Computed values

Calculations on ordered SrGe0.25Si0.75 [Pmm2] with DFT-r2SCAN yield a second-order elastic constant C44 of 30.3 GPa, a second-order elastic constant C55 of 28.1 GPa and a second-order elastic constant C66 of 48.3 GPa.

With DFT-r2SCAN, we obtain for Ru5TaTi2B2 [P4/mbm] a second-order elastic constant C11 of 445 GPa, a second-order elastic constant C12 of 197 GPa, a second-order elastic constant C13 of 163 GPa, a second-order elastic constant C33 of 522 GPa, a second-order elastic constant C44 of 135 GPa and a second-order elastic constant C66 of 149 GPa.

With DFT-r2SCAN, we obtain for Cu2IrNi [C2/m] a second-order elastic constant C11 of 352 GPa, a second-order elastic constant C12 of 146 GPa, a second-order elastic constant C13 of 143 GPa, a second-order elastic constant C22 of 398 GPa, a second-order elastic constant C23 of 187 GPa and a second-order elastic constant C33 of 352 GPa.

Calculations on PdNi3Zr3As4 [Pm] with DFT-r2SCAN yield a second-order elastic constant C11 of 201 GPa, a second-order elastic constant C12 of 95.9 GPa, a second-order elastic constant C13 of 95.4 GPa, a second-order elastic constant C22 of 223 GPa, a second-order elastic constant C23 of 109 GPa and a second-order elastic constant C33 of 247 GPa.

With DFT-r2SCAN, we obtain for Hf2Ni3Zn [P4mm] a second-order elastic constant C11 of 206 GPa, a second-order elastic constant C12 of 146 GPa, a second-order elastic constant C13 of 116 GPa, a second-order elastic constant C33 of 260 GPa, a second-order elastic constant C44 of 50.5 GPa and a second-order elastic constant C66 of 116 GPa.

Calculations on C10H6I2 [Cc] with r²SCAN+rVV10 yield a second-order elastic constant C11 of 18.6 GPa, a second-order elastic constant C12 of 6.0 GPa, a second-order elastic constant C13 of 10.5 GPa, a second-order elastic constant C22 of 16.8 GPa, a second-order elastic constant C23 of 11.3 GPa and a second-order elastic constant C33 of 12.5 GPa.

Calculations on SnPd2LaSb [P4/nmm] with DFT-r2SCAN yield a second-order elastic constant C11 of 147 GPa, a second-order elastic constant C12 of 63.5 GPa, a second-order elastic constant C13 of 88.6 GPa, a second-order elastic constant C33 of 137 GPa and a second-order elastic constant C66 of 32.8 GPa.

With r²SCAN+rVV10, we obtain for AgLaSrSe3 [Pnma] a second-order elastic constant C11 of 80.7 GPa, a second-order elastic constant C12 of 23.8 GPa, a second-order elastic constant C13 of 32.1 GPa, a second-order elastic constant C22 of 97.9 GPa, a second-order elastic constant C23 of 32.4 GPa and a second-order elastic constant C33 of 64.3 GPa.

Calculations on Sn2H3CPO3Cl2 [P-1] with r²SCAN+rVV10 yield a second-order elastic constant C24 of 4.4 GPa, a second-order elastic constant C25 of -0.2 GPa, a second-order elastic constant C26 of 1.4 GPa, a second-order elastic constant C34 of -2.5 GPa, a second-order elastic constant C35 of 1.6 GPa and a second-order elastic constant C36 of 0.6 GPa.

Calculations on AgLa5S8 [I-4] with DFT-r2SCAN yield a second-order elastic constant C16 of -8.5 GPa.

With DFT-r2SCAN, we obtain for NdAlH6 [R-3m] a second-order elastic constant C11 of 148 GPa, a second-order elastic constant C12 of 29.7 GPa, a second-order elastic constant C13 of 18.7 GPa, a second-order elastic constant C33 of 252 GPa, a second-order elastic constant C44 of 35.5 GPa and a second-order elastic constant C14 of -2.3 GPa.

Calculations on RhCo3Sc4 [Pmmm] with DFT-r2SCAN yield a second-order elastic constant C44 of 76.1 GPa, a second-order elastic constant C55 of 63.7 GPa and a second-order elastic constant C66 of 63.7 GPa.

Calculations on Sc3YC2Se2 [P3m1] with DFT-r2SCAN yield a second-order elastic constant C11 of 220 GPa, a second-order elastic constant C12 of 68.4 GPa, a second-order elastic constant C13 of 58.4 GPa, a second-order elastic constant C33 of 246 GPa, a second-order elastic constant C44 of 83.3 GPa and a second-order elastic constant C14 of -5.6 GPa.

Calculations on HfNb4Mo5 [P4/mmm] with DFT-r2SCAN yield a second-order elastic constant C11 of 346 GPa, a second-order elastic constant C12 of 146 GPa, a second-order elastic constant C13 of 138 GPa, a second-order elastic constant C33 of 341 GPa, a second-order elastic constant C44 of 43.1 GPa and a second-order elastic constant C66 of 42.7 GPa.

With DFT-r2SCAN, we obtain for RhNi2Sb6 [P-31m] a second-order elastic constant C11 of 191 GPa, a second-order elastic constant C12 of 63.1 GPa, a second-order elastic constant C13 of 71.1 GPa, a second-order elastic constant C33 of 138 GPa, a second-order elastic constant C44 of 84.1 GPa and a second-order elastic constant C15 of 8.6 GPa.

Calculations on C8H12N12 [P21/c] with r²SCAN+rVV10 yield a second-order elastic constant C46 of -5.6 GPa.